Simulation summary

* FeB-type HfSi: PET-OMAD-S (machine-learned potential) lowest zone-center optical phonon frequency (negative if imaginary) 109.2 cm-1
* Hg3 S2 Se1 (Cm): MACE-MPA-0 (machine-learned potential) lowest zone-center optical phonon frequency (negative if imaginary) 20.13 cm-1
* C1 Mo1 N1 Nb1 (Pmm2): SCAN density of states within about 0.2 eV of the Fermi energy 0.135 states/eV per atom
* ordered Si$_{0.5}$Ge$_{0.5}$ (Pm), -2% uniaxial strain along [001]: GFN1-xTB (tight binding) volume per atom 22.9 Å^3/atom
* Al1 Co4 Fe2 In1 (R$\bar{3}$m), +2.4% biaxial strain in the (0001) plane: GGA-PBEsol lattice parameter along the a axis 4.157 Å, c lattice constant 19.78 Å, calculated density 8.236 g/cm3, mean nearest-neighbour distance 2.393 Å, shortest bond length from Co to its first coordination sphere 2.357 Å, distance from cobalt to the furthest atom in its first coordination sphere 3.011 Å
* Co2 Fe3 Mn3 (P$\bar{4}$m2): GGA-PBEsol (remark: doubtful) theoretical energy band gap 0.00 eV
* Nb1 O4 W1 (Cmmm), +1.6% uniaxial strain along [010], other dimensions held: PET-OMAD-S (machine-learned potential) strain energy per atom 5.440 meV per atom, uniaxial stress (+ tensile, − compressive) 9.226 GPa
* C15 CaPd$_{2}$, at 1.5 GPa: LDA (VWN) density of states within about 0.2 eV of the Fermi energy 0.586 states/eV per atom